First-principles data

Formula  Theory  Remark  Result
NH adsorbed on the Ru(0001) surface  rev-vdW-DF2  -  nearest-neighbour N_ads–Ru_surf distance 2.01 Å; length of the N–H bond in the adsorbed state 1.03 Å
molybdenum adatom on a free-standing trigonal-prismatic (2H) WSe2 monolayer  r²SCAN+rVV10 + spin-orbit coupling  the same atoms are lower as another defect; such values missed their lab check  (+1/0) defect level above the top of the valence band 0.41 eV; (+1/0) defect level below the bottom of the conduction band 1.00 eV; CTL (+1/0) w.r.t. vacuum -4.68 eV
CH2CH(CH)O(a) → CH2CHO(a) + CH(a) on the iridium (111) surface  RPBE//rev-vdW-DF2  not checked against measurements  reaction energy at infinite separation of the adsorbed species -1.08 eV
reaction Rh(CH2CHCH2)(CO)2(g) + 21/2 H2O2(g) → Rh(s) + 5 CO2(g) + 13 H2O(g)  optB88-vdW//rev-vdW-DF2  this method missed its lab check, putting depositions too far uphill  ΔE_elec of reaction -33.73 eV; ΔG_rxn (200 °C, each gas at 1 bar) -37.76 eV; ΔG_rxn (300 °C, each gas at 1 bar) -38.57 eV; ΔG_rxn (400 °C, each gas at 1 bar) -39.35 eV